Formula & Method & Remark & Exchange frequency per pathway with a surface atom at 25 °C [s⁻¹] & Exchange frequency per pathway with a surface atom at 100 °C [s⁻¹] & Exchange frequency per pathway with a surface atom at 250 °C [s⁻¹] & Exchange frequency per pathway with a surface atom at 400 °C [s⁻¹] \\
\hline
lone Mg ad-atom on Cu(110) & transition-state theory on r²SCAN+rVV10 & this method missed its lab check on barriers; a lower route may have been missed; the prefactor is assumed, and may be tenfold off & 8.2e+06 & 1.1e+08 & 1.9e+09 & 9.7e+09 \\